{"formula": "Pd₅TeV", "sg": "P4/mmm", "xc": "r²SCAN", "density of states within about 0.4 eV of the Fermi level [states/eV per atom]": 0.721, "largest spin moment on one atom [μB]": 1.896}
{"formula": "VCu2", "sg": "Cmcm", "xc": "GGA-PBEsol", "density of states within about 0.4 eV of the Fermi level [states/eV per atom]": 0.948}
{"formula": "AlBeIrZr", "sg": "P4̄2m", "xc": "r²SCAN-L", "density of states within about 0.4 eV of the Fermi level [states/eV per atom]": 0.344}
{"formula": "HfN₅Sc₅", "sg": "C2/m", "case": "P = 9 GPa", "xc": "GGA-PBEsol", "density of states within about 0.4 eV of the Fermi level [states/eV per atom]": 0.268}